Calculated properties

Crystal & Space group & System & Functional & Result \\
\hline
Gd2RuGe2 & #12 & - & DFT (r2SCAN) & calculated density 8.83 g/cm³; formation energy with respect to competing phases -19 meV/atom; crystal binding energy relative to isolated atoms 5.24 eV per atom; DOS at the Fermi level 0.47 per eV per atom \\
Ca3GdMg4 & #229 & - & DFT (PBE) & enthalpy of formation -0.1 eV per atom \\
VMnAs2 & #164 & - & r²SCAN+rVV10 & enthalpy of formation -0.5 eV per atom \\
FeTi2VO7 & #14 & - & r²SCAN+U & calculated density 4.55 g/cm³; formation energy with respect to competing phases 16 meV/atom \\
K2Au3 & #152 & - & DFT (r2SCAN) & net magnetization 0.0 μB/atom \\
Hf3Ta3Rh8B6 & #221 & no spin & DFT (r2SCAN) & calculated density 10.69 g/cm³; crystal binding energy relative to isolated atoms 6.10 eV per atom; DOS at the Fermi level 0.699 per eV per atom \\
Ta3Ni2AlC & #227 & - & DFT (r2SCAN) & enthalpy of formation -0.6 eV per atom \\
RhOF & #59 & - & r²SCAN+rVV10 & formation energy with respect to competing phases 64 meV/atom \\
CaSe2 & #205 & - & DFT (PBE) & average volume per atom 29 A^3/atom \\
Tl3TaSe4 & #217 & - & DFT (r2SCAN) & calculated density 7.27 g/cm³; formation energy with respect to competing phases -61 meV/atom; crystal binding energy relative to isolated atoms 3.75 eV per atom \\
Cr2VSiO6 & #2 & - & r²SCAN+U & average volume per atom 10 A^3/atom \\
LaIr3 & #166 & - & DFT (PBE) & average volume per atom 19 A^3/atom \\